DFT results

Within r2SCAN+U, KTi2F6 (P-1) (remark: the magnetic order is undecided) is found to have a net magnetization of 0.3 μ_B/atom.
Within r²SCAN, NaPd<sub>2</sub>Zn<sub>3</sub> (P6/mmm) is found to have a shear modulus G of 38 GPa and a Young's modulus E of 99 GPa.
Within r2SCAN+rVV10, Li2MnO2 (Immm) is found to have a maximum local magnetic moment of 2.58 μB, a magnetisation μ<sub>0M</sub> of 0.00 T and a FM stabilisation energy against the most favourable competing order of -66 meV per magnetic atom.
Zr2BrCl3 (P-6m2) was studied in HSEsol, where its cell volume per atom equals 23 Å^3/atom.